Calculated properties

InSc3O6 [Cm]; GGA-PBEsol; calculated smallest direct gap 3.409 eV
WMoS3Se [R3m], +1.5% biaxial strain in the (0001) plane; rev-vdW-DF2; calculated smallest direct gap 0.929 eV
Mg2PBr [R3m], ε_biax = -3% in the (11-20) plane; HSE06@PBE; calculated smallest direct gap 1.031 eV
HfWO5 [I4mm]; PBE0@PBE; calculated smallest direct gap 3.949 eV